Compound; Case; Functional; Remark; Energy change on ligand uptake [eV]
BaF2 surface with (111) orientation; reaction Ba* + F* + SiCl4(g) → BaCl* + SiFCl3(g) at a top Ba atom (originally bonded to 7 F), lateral cell area of 1.48 nm²; rev-vdW-DF2//r2SCAN+rVV10; not checked against measurements; -0.70
F-covered monoclinic HfO2(-111), 18.3 F atoms/nm²; "reaction Hf* + F* + Sn(acac)2(g) → Hf(acac)* + SnF(acac)(g) at a top Hf atom (originally bonded to 6 F; already out on the surface, 6.3 Å from its lattice site), rebuilt surface geometry, in-plane cell area 1.31 nm²"; rev-vdW-DF2//r2SCAN+rVV10; "not checked against measurements; the surface has many rebuilt forms, and lower ones may exist; the surface is metastable, as it has a lower form"; -1.01
amorphous ZrF4 (a-ZrF4); reaction Zr* + F* + HBr(g) → ZrBr* + HF(g) at a top Zr atom (originally bonded to 6 F), lateral cell area of 1.39 nm²; RPBE//r2SCAN+rVV10; "not checked against measurements; one site of one small amorphous model"; 0.36
fluorinated α-Al2O3(0001), with 10.2 F per nm²; reaction Al* + N2H4(g) → Al(N2H4)* at a top Al atom (originally bonded to 3 F and 3 O), in a rebuilt form of the surface, 1.37 nm² cell; RPBE//r2SCAN+rVV10; "not checked against measurements; the surface has many rebuilt forms, and lower ones may exist"; -1.72
a-SiO2, 1.4 free OH per square nanometre; reaction Si(dmae)* + Hdmae(g) → Si(dmae)2* + H* (on O) (dmae = 2-dimethylaminoethoxide) at a top Si atom (originally bonded to 4 O), lateral cell area of 1.45 nm²; ωB97M-V//r2SCAN+rVV10; "not checked against measurements; a state may be metastable; another Si also takes a fifth neighbour, which the equation doesn't show; one patch of a glass that a learned potential made; the site is in a strained three-membered ring; the surface is metastable, as it has a lower form"; -1.11
α-AlF3(11-20); reaction Al* + F* + HBr(g) → AlBr* + HF(g) at a top Al atom (originally bonded to 5 F), lateral cell area of 1.39 nm²; RPBE//r2SCAN+rVV10; not checked against measurements; 0.42
MgF2 surface with (110) orientation; reaction Mg* + F* + Hdmae(g) → Mg(dmae)* + HF(g) (dmae = 2-dimethylaminoethoxide) at a top Mg atom (originally bonded to 5 F), lateral cell area of 1.58 nm²; HSE06-D3(BJ)//r2SCAN+rVV10; not checked against measurements; -0.60
δ-ZnCl2(100); reaction Zn(py)* + pyridine(g) → Zn(py)2* (py = pyridine) at a top Zn atom (originally bonded to 4 Cl), 1.82 nm² cell; ωB97M-V//r2SCAN+rVV10; not checked against measurements; -1.00
Si3N4(0001) (beta phase) with surface concentrations of 6.0 × 10¹⁴ F/cm² and 6.0 × 10¹⁴ NH/cm²; reaction Si* + F* + Hdmae(g) → Si(dmae)* + HF(g) (dmae = 2-dimethylaminoethoxide) at a top Si atom (originally bonded to 3 N and 1 F), lateral cell area of 1.50 nm²; RPBE//r2SCAN+rVV10; not checked against measurements; 0.78
fivefold-coordinated site on ScF3(100); reaction Sc(OiPr)2* + F* + iPrOH(g) → Sc(OiPr)3* + HF(g) at a top Sc atom (originally bonded to 5 F), lateral cell area of 1.62 nm²; ωB97M-V//r2SCAN+rVV10; "not checked against measurements; a state may be metastable; includes a rearrangement of the surface"; 0.73
fluorinated (110) face of rutile-phase SnO2 carrying 9.3 fluorine atoms per square nanometer; reaction Sn* + F* + CH3SH(g) → Sn(SCH3)* + HF(g) at a top Sn atom (originally bonded to 5 O and 1 F), lateral cell area of 1.29 nm²; RPBE//r2SCAN+rVV10; "not checked against measurements; a structure isn't fully relaxed; its electronic state is in doubt; sensitive to the slab's thickness"; 0.13
bare CoO(100); reaction Co(hfac)* + Hhfac(g) → Co(hfac)2* + H* (on O) at a top Co atom (originally bonded to 5 O), 1.42 nm² cell; RPBE//r2SCAN+rVV10; "not checked against measurements; crowded by its periodic images"; -0.49
amorphous HfF4 (a-HfF4); reaction Hf(NMe2)3* + F* + Ga(NMe2)3(g) → Hf(NMe2)4* + GaF(NMe2)2(g) at a top Hf atom (originally bonded to 6 F), lateral cell area of 1.39 nm²; rev-vdW-DF2//r2SCAN+rVV10; "not checked against measurements; a state may be metastable; one site of one small amorphous model"; 0.99
unmodified anatase TiO2(101); reaction Ti(CH3COO)3* + CH3COOH(g) → Ti(CH3COO)4* + H* (on O) at a top Ti atom (originally bonded to 5 O), lateral cell area of 1.55 nm²; ωB97M-V//r2SCAN+rVV10; "not checked against measurements; a state may be metastable; the last uptake includes an O atom's return to its site"; -1.28
clean GeO2(110) (rutile); reaction Ge(hfac)2* + Hhfac(g) → Ge(hfac)3* + H* (on O) at a top Ge atom (originally bonded to 5 O), lateral cell area of 1.43 nm²; r2SCAN+rVV10; "not checked against measurements; a state may be metastable; crowded by its periodic images; sensitive to the slab's thickness"; -1.14
CuCl surface with (110) orientation; reaction Cu* + Cl* + HNMe2(g) → Cu(NMe2)* + HCl(g) at a top Cu atom (originally bonded to 3 Cl), lateral cell area of 1.60 nm²; RPBE//r2SCAN+rVV10; "not checked against measurements; the whole slab distorted, so it may not be the real surface"; 1.19